According to r²SCAN shifted to the HSE06 gap, Eu<sub>2</sub>BN<sub>2</sub>I (#166) has a n<sub>⊥c</sub> (λ = 589 nm) of 2.43 and a real part of the refractive index for E ∥ c at 589 nm of 2.63.
At the r²SCAN+rVV10 level, Na2HfTe3 (C2/m) shows an energy separation between the two highest valence bands of 0.01 eV.